1. CrPt2Al4 (space group C2/m, No. 12), Si substitutional on Al (Si_Al) (11-fold site), sublattice concentration 1/24: DFT-PBEsol lattice constant a 7.337 Å, lattice constant b 4.236 Å, lattice constant c 7.211 Å, mean distance from the doped site to its 11 nearest neighbours 2.757 Å, change in volume per atom -0.400 %
2. BaCu3O4 (space group Cmmm, No. 65), W substitutional on Cu (W_Cu) (site 1 of 2), sublattice concentration 1/12: DFT-r2SCAN lattice constant a 5.599 Å, lattice constant b 11.05 Å, lattice constant c 3.990 Å, mean distance from the doped site to its 4 nearest neighbours 1.881 Å, change in volume per atom 3.276 %
3. chalcopyrite AgGaS2 (space group I-42d), Pt substituting for Ga, 1 in 8: DFT-r2SCAN lattice constant a 5.722 Å, lattice constant c 10.51 Å, mean distance from the doped site to its 4 nearest neighbours 2.335 Å, change in volume per atom 0.066 %
4. CoPtO3 (space group Cmmm, No. 65): DFT-r2SCAN lattice constant a 6.863 Å, lattice constant b 9.797 Å, lattice constant c 3.167 Å, density 9.421 g/cm³, mean distance to the nearest neighbour 1.936 Å, mean distance from Co to its 4 nearest neighbours 1.967 Å
5. ordered ZnSn0.5Si0.5P2 (space group I-4, No. 82), Se substitutional on P (Se_P), sublattice concentration 1/16: DFT-r2SCAN lattice constant a 5.532 Å, lattice constant c 10.96 Å, mean distance from the doped site to its 4 nearest neighbours 2.557 Å, change in volume per atom 1.279 %
6. CsAgAu2Se2 (space group C2/m, No. 12): DFT-r2SCAN lattice constant a 10.17 Å, lattice constant b 6.500 Å, lattice constant c 5.882 Å
7. Mg3CdZn3O7 (space group Cm, No. 8): DFT-r2SCAN lattice constant a 10.85 Å, lattice constant b 3.270 Å, lattice constant c 9.793 Å
8. Nb17FeS18 (space group R3m): DFT-r2SCAN lattice constant a 9.871 Å, lattice constant c 19.93 Å